Within r²SCAN, SrMg3PbN4 [Cm] is found to have a density of 5.341 g/cm³, a mean distance to the nearest neighbour of 2.150 Å, a lattice constant a of 12.14 Å, a lattice constant b of 3.498 Å, a lattice constant c of 8.603 Å and a β of the conventional cell of 133.9 °. CaCuZnGe$_{2}$ [I-4m2] was studied in r²SCAN, where its density equals 5.803 g/cm³, its mean distance to the nearest neighbour equals 2.620 Å, its lattice constant a equals 4.128 Å, its lattice constant c equals 10.55 Å and its mean distance from the Ca site to its 16 nearest neighbours equals 3.260 Å. CrCu$_{2}$ [Pnma] was studied in GGA-PBEsol (remark: not the ground state; doubtful), where its density equals 8.727 g/cm³, its mean distance to the nearest neighbour equals 2.401 Å, its lattice constant a equals 4.220 Å, its lattice constant b equals 4.191 Å, its lattice constant c equals 7.707 Å and its mean distance from the Cu site to its 12 nearest neighbours equals 2.527 Å. GaBNAs [Pmm2] was studied in r²SCAN, where its density equals 5.177 g/cm³, its mean distance to the nearest neighbour equals 1.826 Å, its lattice constant a equals 2.585 Å, its lattice constant b equals 3.478 Å, its lattice constant c equals 6.047 Å and its mean distance from the N site to its 4 nearest neighbours equals 1.807 Å. Within GGA-PBEsol, AlB2-type chromium diboride is found to have a density of 5.499 g/cm³, a mean distance to the nearest neighbour of 1.898 Å, a lattice constant a of 2.987 Å, a lattice constant c of 2.877 Å and a mean distance from the Cr site to its 12 nearest neighbours of 2.246 Å. Experimentally, CrB2 (P6/mmm) has a density of 5.22 g/cm³ (pycnometry) and a = 2.969, c = 3.066 Å (θ, AlB2 type). Within r²SCAN, Fe$_{4}$ZnGaN$_{2}$ [P-6m2] is found to have a density of 7.476 g/cm³, a mean distance to the nearest neighbour of 2.105 Å, a lattice constant a of 2.797 Å, a lattice constant c of 12.67 Å and a mean distance from the Fe site to its 3 nearest neighbours of 1.953 Å. Within r²SCAN, dicobalt arsenide [I4/mmm] is found to have a density of 8.466 g/cm³, a mean distance to the nearest neighbour of 2.307 Å, a lattice constant a of 3.767 Å, a lattice constant c of 5.331 Å and a mean distance from the As site to its 6 nearest neighbours of 2.307 Å. When Co2As (phase not stated) is measured, the density is 8.28 g/cm³. Within GGA-PBEsol, Hg$_{2}$Zn$_{3}$S$_{2}$Se$_{3}$ [Imm2] is found to have a density of 6.373 g/cm³, a mean distance to the nearest neighbour of 2.452 Å, a lattice constant a of 4.009 Å, a lattice constant b of 4.030 Å, a lattice constant c of 28.97 Å and a mean distance from the Hg site to its 4 nearest neighbours of 2.606 Å. Sb$_{2}$AsTe$_{2}$ [C2/m] was studied in r²SCAN+D3(BJ), where its density equals 6.273 g/cm³, its mean distance to the nearest neighbour equals 2.722 Å, its lattice constant a equals 11.81 Å, its lattice constant b equals 4.173 Å, its lattice constant c equals 13.57 Å and its β of the conventional cell equals 114.7 °. Within r²SCAN, PdNiSn$_{2}$ [P4mm] is found to have a density of 9.300 g/cm³, a mean distance to the nearest neighbour of 2.631 Å, a lattice constant a of 3.660 Å, a lattice constant c of 5.365 Å and a mean distance from the Sn site to its 10 nearest neighbours of 2.906 Å. Within r²SCAN+rVV10, MnAlCl6 [C2/m] is found to have a density of 2.743 g/cm³, a mean distance to the nearest neighbour of 2.296 Å, a lattice constant a of 11.81 Å, a lattice constant b of 10.51 Å, a lattice constant c of 5.878 Å and a β of the conventional cell of 102.0 °. Within r²SCAN, TiCr4Mo2 [R-3m] is found to have a density of 8.041 g/cm³, a mean distance to the nearest neighbour of 2.498 Å, a lattice constant a of 4.200 Å, a lattice constant c of 18.16 Å and a mean distance from the Ti site to its 8 nearest neighbours of 2.616 Å.